Relaxed structures from a DFT study of interstitial Ni at the P core of the Lomer edge dislocation in GaP (F-43m)

They can include metastable forms and reference structures, such as a clean host or a free molecule. Learned potentials proposed many of the starting structures, and made any amorphous part.

The defect in the dipole's cell (Ga280NiP280, charge -1, net moment 1 μB), relaxed in r2SCAN:
561
Lattice="19.1433 -19.3605 -1.9294 19.1434 19.3605 1.9258 0 0 15.4207" pbc="T T T"
Ga 19.161 -17.296 -0.001
P 21.179 -15.92 -0.002
P 17.38 -15.836 0.005
Ga 19.66 -11.761 -0.001
Ga 23.487 -11.817 -0.001
Ga 15.909 -11.661 -0.001
Ga 12.146 -11.497 -0.001
P 25.486 -10.481 0.001
P 21.599 -10.384 -0.002
P 14.078 -10.251 -0.001
P 17.823 -10.328 -0.002
P 10.206 -10.244 -0.001
Ga 8.292 -6.407 -0.002
Ga 12.121 -6.407 -0.002
Ga 15.878 -6.301 -0.003
Ga 19.606 -6.213 -0.004
Ga 23.47 -6.202 -0.007
Ga 27.351 -6.226 0.028
Ga 31.35 -6.226 0.028
P 10.206 -5.156 -0.002
P 6.454 -5.018 -0.001
P 13.959 -5.018 -0.002
P 17.667 -4.835 -0.003
P 21.485 -4.822 -0.005
P 25.388 -4.778 -0.005
P 33.313 -4.777 -0.006
Ga 8.996 -1.188 -0.002
Ga 11.417 -1.188 -0.001
Ga 5.317 -0.79 -0.001
Ga 15.096 -0.789 -0.002
Ga 1.458 -0.71 -0.001
Ga 18.956 -0.71 -0.003
Ga 22.843 -0.659 -0.004
Ga 35.857 -0.659 -0.005
Ga 26.728 -0.516 0.009
Ga 31.972 -0.514 0.01
P 29.351 -4.861 0.099
P 18.775 -18.644 1.924
Ga 21.39 -14.554 1.927
Ga 17.591 -14.488 1.932
P 23.401 -13.21 1.927
P 19.55 -13.124 1.929
P 15.838 -12.981 1.929
Ga 25.471 -9.06 1.937
Ga 10.207 -8.953 1.925
Ga 14.071 -8.957 1.925
Ga 17.829 -8.987 1.925
Ga 21.606 -8.991 1.924
P 8.27 -7.695 1.926
P 12.143 -7.695 1.925
P 15.951 -7.616 1.925
P 19.697 -7.583 1.924
P 23.541 -7.613 1.923
Ga 10.206 -3.878 1.926
Ga 6.572 -3.711 1.926
Ga 13.841 -3.711 1.926
Ga 17.475 -3.478 1.925
Ga 21.303 -3.447 1.924
Ga 25.248 -3.373 1.923
Ga 33.453 -3.372 1.922
Ga 29.35 -3.228 1.897
P 8.449 -2.426 1.926
P 11.963 -2.426 1.926
P 4.911 -2.127 1.927
P 15.502 -2.127 1.925
P 19.296 -2.062 1.924
P 23.161 -2.03 1.922
P 35.539 -2.03 1.92
P 27.157 -1.915 1.909
P 31.543 -1.915 1.908
Ga 7.854 1.827 1.927
Ga 12.56 1.827 1.926
Ga 3.878 2.012 1.928
Ga 16.536 2.012 1.926
Ga 20.396 2.064 1.927
Ga 24.15 2.154 1.938
Ga 34.55 2.155 1.937
Ga 27.699 2.583 1.925
Ga 31.001 2.585 1.924
P 10.207 2.973 1.927
P 5.984 3.324 1.927
P 14.429 3.324 1.927
P 18.378 3.441 1.927
P 22.176 3.524 1.933
P 25.755 3.787 1.931
P 32.945 3.788 1.93
P 29.35 4.134 1.933
Ga 8.265 7.395 1.929
Ga 12.149 7.394 1.928
Ga 16.071 7.543 1.927
Ga 19.897 7.599 1.927
Ga 23.647 7.699 1.926
Ga 27.411 7.863 1.925
P 10.207 8.852 1.931
P 14.071 8.879 1.93
P 17.959 8.976 1.927
P 21.734 9.033 1.925
P 25.478 9.109 1.925
Ga 19.951 13.148 1.924
Ga 23.679 13.059 1.924
Ga 16.087 13.159 1.921
P 18.071 14.539 1.924
P 21.89 14.525 1.925
P 27.4 -7.625 1.954
P 29.35 -4.67 3.839
Ga 35.85 -0.664 3.849
Ga 26.796 -0.575 3.85
Ga 31.904 -0.574 3.849
P 24.662 0.802 3.849
P 34.04 0.803 3.848
Ga 19.155 -17.3 3.853
P 17.363 -15.854 3.853
P 21.174 -15.923 3.852
Ga 19.664 -11.757 3.853
Ga 23.485 -11.818 3.857
Ga 15.911 -11.656 3.853
Ga 12.147 -11.491 3.854
P 25.485 -10.483 3.862
P 21.601 -10.38 3.852
P 17.825 -10.324 3.853
P 10.206 -10.24 3.854
P 14.08 -10.247 3.853
Ga 8.292 -6.408 3.854
Ga 12.121 -6.407 3.854
Ga 15.877 -6.302 3.854
Ga 19.602 -6.215 3.853
Ga 23.462 -6.207 3.852
Ga 27.385 -6.141 3.852
Ga 31.316 -6.141 3.851
P 10.206 -5.156 3.854
P 6.455 -5.018 3.854
P 13.958 -5.018 3.854
P 17.665 -4.835 3.853
P 21.48 -4.824 3.852
P 25.367 -4.774 3.852
P 33.333 -4.774 3.852
Ga 8.995 -1.188 3.854
Ga 11.418 -1.188 3.854
Ga 5.316 -0.79 3.854
Ga 15.098 -0.79 3.853
Ga 1.455 -0.711 3.854
Ga 18.959 -0.711 3.853
Ga 22.85 -0.665 3.85
P 7.42 0.511 3.854
P 12.993 0.511 3.853
P 3.51 0.665 3.854
P 16.903 0.665 3.853
P 20.783 0.715 3.852
P 28.233 1.304 3.854
P 30.468 1.305 3.853
Ga 10.207 4.437 3.855
Ga 6.145 4.705 3.856
Ga 14.269 4.705 3.855
Ga 18.167 4.806 3.855
Ga 21.966 4.872 3.86
Ga 25.658 5.105 3.855
Ga 33.042 5.106 3.854
Ga 29.35 5.38 3.855
P 8.245 5.952 3.857
P 12.169 5.952 3.856
P 16.156 6.15 3.856
P 20.007 6.236 3.857
P 23.719 6.379 3.856
P 27.416 6.587 3.855
P 31.283 6.587 3.855
Ga 10.207 10.29 3.863
Ga 14.086 10.3 3.867
Ga 17.95 10.37 3.852
Ga 21.728 10.374 3.852
Ga 25.486 10.403 3.852
P 12.157 11.735 3.884
P 16.016 11.748 3.851
P 23.605 11.745 3.852
P 19.859 11.777 3.852
Ga 18.254 15.914 3.852
Ga 22.082 15.882 3.853
P 20.261 17.299 3.852
P 18.774 -18.645 5.781
Ga 21.387 -14.557 5.779
Ga 17.591 -14.487 5.774
P 23.397 -13.216 5.78
P 19.549 -13.124 5.777
P 15.838 -12.981 5.778
Ga 10.207 -8.954 5.783
Ga 14.071 -8.957 5.782
Ga 17.829 -8.987 5.782
Ga 21.606 -8.993 5.781
Ga 25.484 -9.037 5.78
P 8.27 -7.696 5.782
P 12.143 -7.695 5.782
P 15.951 -7.616 5.782
P 19.697 -7.584 5.781
P 23.539 -7.613 5.78
P 27.419 -7.58 5.78
Ga 10.206 -3.878 5.782
Ga 6.573 -3.711 5.782
Ga 13.841 -3.711 5.782
Ga 17.475 -3.478 5.781
Ga 21.301 -3.447 5.781
Ga 25.242 -3.369 5.78
Ga 33.458 -3.369 5.779
Ga 29.349 -3.242 5.78
P 8.449 -2.426 5.782
P 11.963 -2.426 5.782
P 4.911 -2.127 5.782
P 15.502 -2.127 5.781
P 19.296 -2.062 5.781
P 23.159 -2.029 5.781
P 35.54 -2.029 5.779
P 27.165 -1.924 5.78
P 31.534 -1.923 5.78
Ga 7.853 1.826 5.782
Ga 12.561 1.826 5.781
Ga 3.875 2.01 5.782
Ga 16.539 2.01 5.781
Ga 20.402 2.06 5.78
Ga 24.18 2.127 5.781
Ga 34.522 2.128 5.779
Ga 27.704 2.578 5.781
Ga 30.997 2.579 5.779
P 10.207 2.971 5.782
P 5.982 3.322 5.782
P 14.432 3.321 5.781
P 18.383 3.438 5.781
P 22.195 3.505 5.781
P 25.761 3.781 5.78
P 32.94 3.782 5.779
P 29.35 4.132 5.78
Ga 8.265 7.395 5.785
Ga 12.148 7.395 5.785
Ga 16.071 7.542 5.786
Ga 19.893 7.604 5.78
Ga 23.645 7.704 5.78
Ga 27.41 7.869 5.78
P 10.207 8.854 5.789
P 14.072 8.878 5.792
P 17.955 8.98 5.78
P 21.731 9.036 5.78
P 25.476 9.113 5.78
Ga 19.954 13.146 5.781
Ga 23.68 13.058 5.78
Ga 16.095 13.153 5.78
P 18.076 14.537 5.78
P 21.892 14.525 5.781
Ga 19.16 -17.297 7.708
P 21.178 -15.921 7.708
P 17.38 -15.836 7.701
Ga 19.66 -11.761 7.707
Ga 23.485 -11.818 7.703
Ga 15.909 -11.661 7.708
Ga 12.146 -11.497 7.709
P 25.484 -10.483 7.698
P 21.598 -10.383 7.708
P 14.078 -10.251 7.709
P 17.823 -10.327 7.709
P 10.206 -10.244 7.709
Ga 8.292 -6.407 7.71
Ga 12.121 -6.407 7.71
Ga 15.877 -6.302 7.709
Ga 19.602 -6.214 7.709
Ga 23.462 -6.207 7.709
Ga 27.384 -6.141 7.708
Ga 31.316 -6.141 7.708
P 10.206 -5.156 7.71
P 6.455 -5.018 7.71
P 13.958 -5.018 7.709
P 17.665 -4.835 7.709
P 21.48 -4.824 7.709
P 25.367 -4.774 7.709
P 33.333 -4.773 7.708
P 29.35 -4.671 7.721
Ga 8.995 -1.189 7.709
Ga 11.418 -1.188 7.71
Ga 5.316 -0.79 7.71
Ga 15.098 -0.79 7.709
Ga 1.454 -0.711 7.711
Ga 18.959 -0.711 7.709
Ga 22.85 -0.664 7.711
Ga 35.85 -0.664 7.709
Ga 26.796 -0.575 7.711
Ga 31.904 -0.574 7.71
P 7.42 0.511 7.71
P 12.993 0.511 7.709
P 3.51 0.665 7.71
P 16.903 0.665 7.709
P 20.782 0.716 7.709
P 24.661 0.802 7.712
P 34.039 0.803 7.711
P 28.233 1.304 7.707
P 30.468 1.305 7.705
Ga 10.207 4.435 7.709
Ga 6.144 4.703 7.709
Ga 14.27 4.703 7.709
Ga 18.17 4.803 7.708
Ga 21.966 4.872 7.701
Ga 25.658 5.106 7.706
Ga 33.042 5.107 7.705
Ga 29.35 5.38 7.705
P 8.244 5.948 7.709
P 12.169 5.948 7.709
P 16.16 6.144 7.708
P 20.007 6.236 7.704
P 23.719 6.379 7.705
P 27.416 6.587 7.705
P 31.283 6.587 7.704
Ga 10.207 10.31 7.709
Ga 14.073 10.324 7.709
Ga 17.951 10.367 7.709
Ga 21.728 10.373 7.709
Ga 25.486 10.403 7.709
P 16.018 11.748 7.709
P 23.605 11.744 7.708
P 12.138 11.781 7.709
P 19.859 11.777 7.709
Ga 18.256 15.914 7.709
Ga 22.082 15.882 7.708
P 20.261 17.299 7.708
P 18.781 -18.642 9.636
Ga 21.391 -14.554 9.635
Ga 17.59 -14.488 9.634
P 23.401 -13.21 9.633
P 19.55 -13.125 9.636
P 15.836 -12.983 9.636
Ga 25.471 -9.06 9.622
Ga 10.207 -8.956 9.637
Ga 14.07 -8.96 9.637
Ga 17.828 -8.988 9.637
Ga 21.605 -8.992 9.636
P 8.271 -7.697 9.637
P 12.142 -7.697 9.637
P 15.95 -7.617 9.637
P 19.697 -7.584 9.637
P 23.54 -7.613 9.637
P 27.4 -7.625 9.606
Ga 10.206 -3.877 9.637
Ga 6.572 -3.711 9.637
Ga 13.841 -3.711 9.637
Ga 17.475 -3.478 9.636
Ga 21.303 -3.447 9.637
Ga 25.248 -3.373 9.638
Ga 33.453 -3.373 9.637
P 8.449 -2.426 9.637
P 11.963 -2.426 9.637
P 4.911 -2.127 9.638
P 15.502 -2.127 9.637
P 19.296 -2.062 9.637
P 23.161 -2.03 9.639
P 35.539 -2.03 9.638
Ga 7.854 1.826 9.637
Ga 12.56 1.826 9.637
Ga 3.877 2.011 9.638
Ga 16.537 2.011 9.636
Ga 20.397 2.064 9.636
Ga 24.15 2.154 9.622
Ga 34.55 2.155 9.621
Ga 27.699 2.583 9.636
Ga 31 2.585 9.634
P 10.207 2.971 9.637
P 5.984 3.322 9.637
P 14.43 3.322 9.637
P 18.379 3.439 9.636
P 22.176 3.524 9.628
P 25.755 3.787 9.629
P 32.944 3.789 9.629
P 29.349 4.134 9.626
Ga 8.265 7.395 9.633
Ga 12.149 7.395 9.633
Ga 16.072 7.542 9.632
Ga 19.897 7.599 9.635
Ga 23.647 7.699 9.635
Ga 27.411 7.863 9.635
P 10.207 8.853 9.629
P 14.073 8.877 9.627
P 17.959 8.977 9.636
P 21.734 9.033 9.636
P 25.478 9.109 9.636
Ga 19.954 13.146 9.637
Ga 23.68 13.058 9.636
Ga 16.094 13.153 9.638
P 18.076 14.537 9.637
P 21.892 14.525 9.636
Ga 29.35 -3.228 9.663
P 27.158 -1.915 9.651
P 31.543 -1.914 9.651
Ga 27.351 -6.226 11.532
Ga 31.349 -6.226 11.531
P 29.351 -4.86 11.461
Ga 31.972 -0.514 11.549
P 24.622 0.842 11.543
P 34.08 0.844 11.542
P 12.157 11.735 11.535
Ga 19.162 -17.296 11.563
P 21.18 -15.919 11.563
P 17.376 -15.842 11.563
Ga 19.661 -11.76 11.563
Ga 23.487 -11.817 11.562
Ga 15.91 -11.661 11.564
Ga 12.145 -11.5 11.564
P 25.486 -10.481 11.559
P 21.599 -10.383 11.563
P 14.077 -10.252 11.564
P 17.823 -10.328 11.564
P 10.206 -10.246 11.564
Ga 8.292 -6.408 11.565
Ga 12.121 -6.407 11.564
Ga 15.878 -6.302 11.564
Ga 19.605 -6.213 11.565
Ga 23.47 -6.202 11.567
P 10.206 -5.156 11.565
P 6.454 -5.019 11.565
P 13.959 -5.019 11.564
P 17.667 -4.835 11.564
P 21.485 -4.823 11.565
P 25.387 -4.778 11.565
P 33.313 -4.778 11.564
Ga 8.996 -1.188 11.565
Ga 11.417 -1.188 11.565
Ga 5.317 -0.79 11.566
Ga 15.097 -0.789 11.564
Ga 1.458 -0.71 11.566
Ga 18.957 -0.71 11.565
Ga 22.844 -0.659 11.565
Ga 35.857 -0.659 11.563
Ga 26.728 -0.516 11.55
P 7.421 0.512 11.565
P 12.992 0.512 11.565
P 3.513 0.666 11.566
P 16.901 0.666 11.564
P 20.777 0.718 11.564
P 28.235 1.308 11.56
P 30.467 1.31 11.559
Ga 10.207 4.437 11.563
Ga 6.146 4.705 11.564
Ga 14.268 4.705 11.563
Ga 18.167 4.806 11.563
Ga 21.967 4.872 11.562
Ga 25.659 5.1 11.561
Ga 33.041 5.101 11.561
Ga 29.35 5.371 11.558
P 8.245 5.952 11.562
P 12.169 5.952 11.562
P 16.156 6.15 11.562
P 20.008 6.235 11.564
P 23.721 6.377 11.563
P 27.418 6.582 11.562
P 31.282 6.582 11.561
Ga 10.207 10.29 11.556
Ga 14.086 10.299 11.551
Ga 17.951 10.368 11.565
Ga 21.728 10.372 11.564
Ga 25.486 10.401 11.564
P 16.016 11.747 11.566
P 23.606 11.743 11.564
P 19.86 11.776 11.565
Ga 18.254 15.914 11.565
Ga 22.082 15.882 11.564
P 20.261 17.299 11.565
P 18.781 -18.641 13.491
Ga 21.391 -14.554 13.491
Ga 17.59 -14.488 13.493
P 23.401 -13.21 13.491
P 19.55 -13.125 13.491
P 15.836 -12.983 13.491
Ga 25.475 -9.058 13.49
Ga 10.207 -8.956 13.492
Ga 14.07 -8.96 13.491
Ga 17.828 -8.988 13.491
Ga 21.605 -8.993 13.491
P 8.27 -7.697 13.492
P 12.142 -7.697 13.492
P 15.951 -7.618 13.491
P 19.697 -7.585 13.491
P 23.541 -7.616 13.491
P 27.409 -7.619 13.49
Ga 10.206 -3.877 13.492
Ga 6.571 -3.711 13.492
Ga 13.842 -3.71 13.492
Ga 29.345 -3.72 13.491
Ga 17.48 -3.477 13.491
Ga 21.319 -3.439 13.491
Ga 25.309 -3.347 13.491
Ga 33.391 -3.347 13.49
P 8.448 -2.426 13.492
P 11.964 -2.426 13.492
P 4.908 -2.127 13.493
P 15.505 -2.127 13.491
P 19.303 -2.061 13.491
P 23.186 -2.025 13.491
P 35.514 -2.024 13.489
P 27.149 -1.764 13.49
P 31.552 -1.761 13.49
Ni 29.35 -1.549 13.491
Ga 7.855 1.827 13.492
Ga 12.559 1.827 13.492
Ga 3.878 2.012 13.493
Ga 16.536 2.012 13.491
Ga 20.396 2.064 13.491
Ga 24.161 2.149 13.491
Ga 34.541 2.15 13.49
Ga 27.708 2.576 13.491
Ga 30.993 2.577 13.49
P 10.207 2.974 13.492
P 5.985 3.324 13.492
P 14.429 3.324 13.492
P 18.378 3.441 13.491
P 22.182 3.517 13.491
P 25.764 3.781 13.491
P 32.937 3.782 13.49
P 29.35 4.134 13.49
Ga 8.265 7.395 13.49
Ga 12.149 7.395 13.49
Ga 16.07 7.543 13.491
Ga 19.895 7.6 13.491
Ga 23.647 7.699 13.491
Ga 27.411 7.86 13.49
P 10.207 8.852 13.488
P 14.071 8.879 13.488
P 17.957 8.977 13.491
P 21.733 9.033 13.491
P 25.479 9.108 13.491
Ga 19.951 13.147 13.493
Ga 23.679 13.058 13.491
Ga 16.087 13.158 13.496
P 18.072 14.538 13.493
P 21.89 14.525 13.492
P 7.421 0.512 15.42
P 12.992 0.512 15.419
P 3.513 0.666 15.421
P 16.901 0.666 15.419
P 20.776 0.719 15.419
P 24.622 0.842 15.438
P 34.08 0.843 15.436
P 28.234 1.308 15.421
P 30.467 1.31 15.421
Ga 10.207 4.438 15.42
Ga 6.146 4.706 15.42
Ga 14.268 4.705 15.419
Ga 18.167 4.806 15.419
Ga 21.967 4.872 15.42
Ga 25.659 5.1 15.42
Ga 33.041 5.101 15.419
Ga 29.35 5.371 15.422
P 8.245 5.953 15.42
P 12.169 5.953 15.42
P 16.156 6.15 15.42
P 20.007 6.235 15.419
P 23.721 6.377 15.418
P 27.418 6.582 15.419
P 31.282 6.582 15.419
Ga 10.207 10.286 15.42
Ga 14.082 10.303 15.42
Ga 17.952 10.366 15.42
Ga 21.728 10.372 15.419
Ga 25.486 10.4 15.418
P 12.149 11.742 15.42
P 16.016 11.744 15.419
P 23.606 11.743 15.418
P 19.859 11.775 15.419
Ga 18.237 15.922 15.419
Ga 22.076 15.884 15.419
P 20.254 17.299 15.419
